Calculated properties

Calculations on a surface Zn atom (bonded to 3 O, and to O of the adsorbate; 1.4 Å below the adsorbate-free surface's top heavy atom) beside the adsorbed product of the step O-SnMe(NMe2)2* + H2O → O-SnMe(NMe2)(OH)* + HNMe2 (earlier: SnMe(NMe2)3 binds at O-H and loses NMe2 as HNMe2) on hydroxylated wz-ZnO(0001) (5.6 μ-OH nm⁻²) (θ = 0.92 nm⁻²) with r2SCAN ΔSCF on r2SCAN+rVV10 geometries (remark: its lab check passed, but had no case like this; the slab has an unscreened polarization field; the slab's own field lowers the top's lines by roughly 0.2 eV against the substrate's; the product may have lower forms) yield a Zn 2p3/2 binding energy shift relative to the substrate peak of 0.10 eV and an initial-state contribution to the substrate-referenced zinc 2p3/2 binding-energy shift of 0.00 eV.

With r2SCAN meta-GGA, we obtain for an O atom (bonded to 3 In and 1 Zn; 2.74 Å from the defect) at an O vacancy holding one H (charge +1; as H on metal; the missing O was bonded to 2 In and 1 Zn; nearest metals Zn at 1.9 Å, In at 2.2 Å, In at 2.6 Å, Zn at 2.7 Å and In at 3.3 Å) in non-crystalline In-Zn oxide of metal composition In:Zn = 5:1 (remark: not checked against measurements; a learned potential made the glass; includes a lasting rearrangement of the glass; without the cell's charged background, about 0.2 eV higher per unit of positive charge; with the core hole its sign may differ) an O 1s binding energy shift in the initial-state approximation, relative to the O mean in the pristine film of -0.07 eV and an initial-state O 1s core-level binding energy shift relative to the same atom in the defect-free structure of -0.11 eV.

Calculations on a surface Hf atom (bonded to 6 O, and to Br of the adsorbate; 1.9 Å below the adsorbate-free surface's top heavy atom) beside intact adsorbed Br2 on (-111)-oriented monoclinic HfO2 after surface hydroxylation (2.3 × 10¹⁴ terminal and 2.3 × 10¹⁴ bridging OH groups/cm²) (θ = 0.76 nm⁻²) with r2SCAN ΔSCF on r2SCAN+rVV10 geometries (remark: its lab check passed, but had no case like this; less sure for a transition metal in a compound) yield a Hf 4f7/2 binding energy shift relative to the substrate peak of 0.16 eV, an initial-state contribution to the substrate-referenced hafnium 4f7/2 binding-energy shift of 0.13 eV and a core-hole screening contribution to the Hf 4f7/2 BE shift relative to the substrate signal of 0.03 eV.

With HSE06 on r2SCAN geometries, we obtain for an O atom (bonded to 3 In at 2.06 to 2.15 Å) in non-crystalline In-Ga oxide of metal composition In:Ga = 1:2 (non-defective cell, melt-quench realization 5) (remark: such values missed their lab check; a learned potential made the glass) a ¹⁷O quadrupolar coupling constant C_Q of 3.32 MHz.

With HSE06 on r2SCAN+rVV10 geometries, we obtain for Y,Ti-codoped t-HfO2 (P42/nmc) with 12.5% Y and 6.25% Ti on the cation sublattice and 3.12% of O sites vacant for charge compensation (0 GPa, Hf26Y4Ti2O62 quasirandom supercell, single configuration) (remark: not checked against measurements; the tetragonal cell is distorted, and is tetragonal only on average) a calculated VBM–CBM gap (counting any defect levels) of 4.94 eV.

Calculations on C on Hf's site near the interface of monoclinic HfO2(001) on amorphous SiO2 (site 0.4 Å inside monoclinic HfO2, counted from interface 2, coordinated to 7 O) with TASK (remark: one site in one model; includes a wider rearrangement of the stack; involves a charge at which the stack's own anions bond to each other; the same calculation in HSE06 missed its lab check) yield a height of the +2/0 charge-state transition level above the valence band maximum of monoclinic HfO2 of 0.43 eV.

With PBE0-D3(BJ) on r2SCAN+rVV10 geometries, we obtain for the reaction Ge-Se + NH3 → Ge-NH2 + H-Se of one molecule with one Ge-Se bond in GeSe in non-crystalline form (at one Ge–Se bond taken as typical, 2.4 Å long and at 94° to the leaving atom's other bond, attacked Ge coordinated to 2 Se and 2 Ge, leaving Se to 2 Ge) (remark: the same calculation in r2SCAN+rVV10 missed its lab check on reaction energies; a learned potential made the glass; other bonds change too) a ΔEr with respect to the isolated gas molecule and the empty glass host (exothermic if < 0) of 1.24 eV.

With r2SCAN+rVV10, we obtain for the reaction Se-Se + HF → Se-F + H-Se of one molecule with one Se-Se bond in As2Se3 in non-crystalline form (at one 2.37 Å bond picked as typical, with the attacked Se bonded to 1 Se and 1 As, and the leaving Se to 1 Se and 1 As at an angle of 90° to the bond, with the molecule beside it, before it reacts) (remark: a learned potential made the glass) a net Bader charge of the selenium atom under attack of -0.20 e, a Bader charge q(Se) of the leaving atom of -0.15 e, a net Bader charge on the reacting molecule's F of -0.80 e and a Bader charge on the transferred H atom of 0.69 e.

Calculations on a surface Al atom (bonded to 9 Al, and to N of the adsorbate; 0.1 Å above the adsorbate-free surface's top heavy atom; one of 2 alike) beside reacted NO (split into N (on Al) and O (on Al)) on adsorbate-free Al(111) (θ = 0.91 nm⁻²) with PBEsol ΔSCF on r2SCAN+rVV10 geometries (remark: its lab check passed, but had no case like this; other products may be lower) yield a binding energy of the Al 2p3/2 photoemission line (zero at the Fermi level, calibrated using one measured line) of 72.71 eV and an Al 2p3/2 binding energy shift relative to the substrate peak of 0.06 eV.

With HSE06 hybrid DFT, we obtain for interstitial H near the Si3N4/Si(001) interface (within amorphous Si3N4, 0.4 Å off interface 1, attached to 1 N in charge state q = +1, to 1 Si in charge state q = -1) (remark: one site in one model; its depth differs with its charge; this method missed its lab check; includes rebonding) a ΔQ between the relaxed geometries of charge states +1 and -1 of 3.8 amu^½ Å.

With r2SCAN meta-GGA, we obtain for an O atom (bonded to 3 Zn; 3.12 Å from the defect) at interstitial H (charge -1; as H on metal; nearest metals Zn at 1.6 Å, Zn at 1.7 Å, Zn at 3.2 Å, Zn at 3.2 Å and Zn at 3.2 Å) in non-crystalline In-Zn oxide of metal composition In:Zn = 1:2 (remark: such values missed their lab check; a learned potential made the glass; usually not the lowest form at this charge) a ¹⁷O quadrupolar coupling constant C_Q of 2.77 MHz and an EFG tensor asymmetry of 0.68.

With r2SCAN meta-GGA, we obtain for lithium impurity atoms dissolved in hexagonal VN (No. 187) (Δμi ≤ 0 and vacancy E_f ≥ 0 as the only bounds on the rich limits, no limits from other compounds) (remark: this method missed its lab check; this route is in doubt) an equilibrium Ea for V-vacancy-assisted diffusion from the ground-state site, V-rich of 6.32 eV and an equilibrium Ea for V-vacancy-assisted diffusion from the ground-state site, N-rich of 3.61 eV.

With HISS, we obtain for N-decorated O vacancy near the interface of amorphous Al2O3 on amorphous InGaZnO4 (1.5 Å into the a-InGaZnO4 from interface 1) (remark: one site in one model; a metastable level in HSE06; the glass itself may hold the carrier; the defect moves or rebonds away from this site; a nearby site is lower; a lower state of another sort isn't counted; includes a wider rearrangement of the stack; the same calculation in HSE06 missed its lab check) a defect level (+4/+3) above EV of a-InGaZnO4 of 2.61 eV.

With DD-PBE0 on HSE06 geometries, we obtain for a Zn–Cr defect pair (Zn_Si–Cr_i) in Si (charge -1, spin 5/2, about C3v symmetry, nucleus: Si with 4 Si at 2.36 Å, 4.59 Å from the atom with the most spin, mean of 3 alike) (remark: the isotropic part lacks core polarization) an A_iso(²⁹Si) of -4.31 MHz and a ²⁹Si dipolar hyperfine coupling T (A∥ = a_iso + 2T) of -0.15 MHz.

With HSE06 on r2SCAN geometries, we obtain for an O atom (bonded to 1 Ga and 3 Zn; 2.80 Å from the defect) at interstitial H (charge -1; as H on metal; nearest metals Ga at 1.5 Å, Ga at 2.6 Å, Ga at 2.8 Å, Ga at 3.1 Å and Zn at 3.1 Å) in non-crystalline Ga-Zn oxide of metal composition Ga:Zn = 2:1 (remark: such values missed their lab check; a learned potential made the glass; usually not the lowest form at this charge; includes a lasting rearrangement of the glass) a ¹⁷O quadrupolar coupling constant C_Q of 2.53 MHz.

With r2SCAN+rVV10, we obtain for a shorted capacitor of polar (Pca21) Hf0.5Zr0.5O2 (001) between Ti-ended TiN(111) electrodes (8 cation planes thick, ordered alloy, rock-salt TiN strained to fit the film, single domain, polarization counted from cubic fluorite, with Si in place of all the outermost cations at its top interface, polarized away from the top interface) (remark: not checked against measurements; an interface reacted; the film became distorted at an interface) an Ez in the film (+z along the out-of-plane polarization) of -6.9 MV/cm.

With DD-r2SCAN, we obtain for a B dopant on a Be site in bromellite (BeO) (total spin moment of 0 μB in the -3 charge state and 1 μB in the -4 charge state, with a metastable structure in the -3 charge state) (remark: the same atoms are lower as another defect; an unsure charge correction; such barriers missed their lab check, and real ones can be far lower) an Eb,n (classical, CC diagram, q = -3 before capture) of 0.01 eV and an electron capture barrier from Marcus theory (initial charge state -3) of 0.02 eV.

Calculations on a Ga–In defect pair (Ga_Sn–In_Sn) in rutile SnO2 (No. 136) (lowest-energy structure taken separately for each charge) with HSE06 hybrid DFT (remark: the supercell may bias an open shell's anisotropy; not checked against measurements) yield a sensitivity of the defect formation energy to biaxial tensile strain in the (001) plane, charge state -1, electron chemical potential at the VBM of -41 meV/% and a ∂E_form/∂ε for [100] uniaxial loading with free lateral relaxation, tensile strain positive, charge -1, Fermi energy at the VBM of -9 meV/%.

With r2SCAN+rVV10//rev-vdW-DF2, we obtain for CH2 adsorbed on Si-terminated MnP-type RhSi(011) (axes b < a < c) precovered with 8.8 CH3 per nm² (supercell area of 1.58 nm²) (remark: the same calculation in rev-vdW-DF2 missed its lab check on clean surfaces; the layer has a lower arrangement that the search missed; the search may have missed a lower arrangement of the layer) a formation energy referenced to gas-phase CH4 and H2 of 1.69 eV.

Calculations on an O atom (bonded to 1 In, 1 Ga and 1 Zn; 3.96 Å from the defect) at interstitial H (charge +1; as a hydroxyl; nearest metals Zn at 2.3 Å, Ga at 2.4 Å, In at 2.6 Å, Ga at 3.0 Å and In at 3.0 Å) in amorphous In-Ga-Zn oxide (In:Ga:Zn = 3:2:1) with LAK on r2SCAN geometries (remark: such values missed their lab check; a learned potential made the glass; the sign means little, as η is near 1) yield a ¹⁷O quadrupolar coupling constant C_Q of -3.66 MHz.

With ωB97M-V//ωB97X-D3(BJ), we obtain for gaseous V(N(CH3)2)3(NH2NH) a ground-state spin multiplicity of 2.

With HSE06 hybrid DFT, we obtain for an O atom (bonded to 3 Hf at 1.99 to 2.19 Å; 2.8 Å from the defect's centre; 2.9 Å into the amorphous HfO2 from the SiO2/HfO2 interface nearest the channel's upper face) at an O vacancy (charge 0; 4.5 Å into the amorphous HfO2 from the SiO2/HfO2 interface nearest the channel's upper face) in a stack of HfO2/SiO2 on a (001)-oriented silicon substrate (remark: one small model of the interface) a ground-state IAO charge of O of -0.77 e.

Calculations on Ga substituting for Si near the a-SiO2/a-InGaZnO4 interface (at a depth of 1.0 Å in amorphous SiO2 from interface 2, 4-fold coordinated by O) with HISS (remark: one site in one model; involves a charge at which the stack's own anions bond to each other; the same calculation in HSE06 missed its lab check) yield an effective correlation energy U (negative for negative-U behavior), charge state 0 of -0.96 eV.

Calculations on CF2 on AlN(0001) with F:top-Al = 3:4 (adsorbed without dissociation, 1.00/nm²) with r2SCAN+rVV10 (remark: the slab has an unscreened polarization field; at best metastable, as a reacted form is lower in r2SCAN+rVV10; a bond of the surface opens) yield a shortest interfacial C-Al bond, adsorbate C to substrate Al of 2.14 Å and a largest C-F bond length change, adsorbed minus free molecule of -0.044 Å.